formula	symmetry	case	method	remark	result
monoclinic barium carbonate	C2/m	(100) surface plane, 6.7 Å thick film	DFT-PBEsol	-	ionization energy 5.40 eV
TaWSi4	Cmmm	(010) surface, 4.0 Å film	DFT-PBEsol	-	mean distance to the nearest neighbour 2.518 Å; distance between the film's outermost nuclei 2.477 Å; shortest distance between two atoms 2.477 Å
rhombohedral scandium gallium oxide ScGaO<sub>3</sub>	R-3	-	optB88-vdW	doubtful: it includes the strain energy of another functional's geometry	energy of mixing from Ga2O3 and Sc2O3 in the R-3 structure -0.202 meV/atom
monoclinic Ga<sub>2</sub>SeS	Cm	sheet, 1 monolayer	PBE+D3(BJ)	-	mean distance to the nearest neighbour 2.379 Å; height between the outermost atoms 4.901 Å; lattice constant a 3.682 Å; lattice constant b 6.367 Å